Simulation summary

ordered In0.2Al0.8P [I-4m2], neutral Al antisite on the In site, relative to the pure elements, supercell of 50 atoms
functional: rVV10
remark: doubtful: it includes the strain energy of another functional's geometry
defect formation enthalpy ΔH_f: -1.18 eV

Ca2Ni3CuSi2 [P3m1]
functional: PET-OMat-S (machine-learned potential)
G_VRH: 38.59 GPa
Hill-averaged Young's modulus: 99.06 GPa
c11: 191.5 GPa
c12: 72.20 GPa
c13: 27.20 GPa
c33: 101.5 GPa

Ta5Pd [Cmmm], (010) surface, 13.5 Å film
functional: r2SCAN meta-GGA
work function Φ: 4.66 eV

AlZn2Pt4La [R-3m], neutral Pt vacancy (4-fold site), 32-atom supercell
functional: r2SCAN meta-GGA
density of states within about 0.4 eV of the Fermi energy: 0.395 states/eV per atom

Cs2Ni3S4 [Fmmm], neutral S-on-Ni antisite (site 2 of 2), 36-atom cell
functional: r²SCAN+rVV10
computed max. energy gap near E_F: 1.079 eV
computed energy gap between occupied and unoccupied states: 1.079 eV

ordered W0.5Mo0.5S0.5Se1.5 [Pmc2_1], isolated sheet, 2 layers thick
functional: HSE12+SOC
computed band gap: 1.78 eV

Au4PdSc(010) [C2/m], 12.9 Å thin film
functional: HSE06 hybrid DFT
remark: doubtful: it includes the strain energy of another functional's geometry
surface energy: 1.16 J m⁻²

HfWSi2C4 [P3m1], (11-20) surface, 8.0 Å film
functional: HSE12s+SOC
computed band gap: 0.33 eV

Pd2PtTe6(10-10) [R-3], 8.1 Å thin film
functional: GGA-PBEsol
work function Φ: 4.79 eV

Al2TeSeS3 [Cm]
functional: rev-vdW-DF2
hole effective mass (harmonic mean over directions): 0.353 m_e
max. Γ phonon freq. (computed cell): 458.9 cm⁻¹

Sn3La5O [P6_3/mcm]
functional: r²SCAN+D3(BJ)
density of states within about 0.4 eV of the Fermi energy: 0.540 states/eV per atom

ZnNaSeH [R-3m], Cu on the Zn site, substituted fraction x = 1/8
functional: GGA-PBEsol
total magnetic moment per cell: 0.926 Bohr magnetons
largest atomic spin magnetic moment: 0.241 Bohr magnetons

NiTa2O6 [P42/mnm], Sb substituting for Ta, 1 in 8
functional: HSE06 hybrid DFT
cell parameter a: 4.723 angstrom
lattice constant c: 9.116 angstrom
⟨d⟩ from the doped site to its 6 NNs: 1.980 angstrom
relative change in volume per atom: -0.116 %

Ca4GeS5 [I4]
functional: GGA-PBEsol
hole effective mass (harmonic mean over directions): 0.591 m_e
G_VRH: 38.56 GPa
Hill-averaged Young's modulus: 95.10 GPa
c11: 131.0 GPa
c12: 31.55 GPa

Co4RuNb [F-43m], Ta on the Nb site, substituted fraction x = 1/4
functional: HISS
density of states within about 0.4 eV of the Fermi energy: 0.409 states/eV per atom
spin polarization near the Fermi level: -31.08 %
total magnetic moment per cell: 34.85 Bohr magnetons
largest atomic spin magnetic moment: 2.148 Bohr magnetons

ZnCu2SiS2Te2 [Fmm2], As on the S site, substituted fraction x = 1/8
functional: HSE06 hybrid DFT
computed max. energy gap near E_F: 0.915 eV
computed energy gap between occupied and unoccupied states: 0.000 eV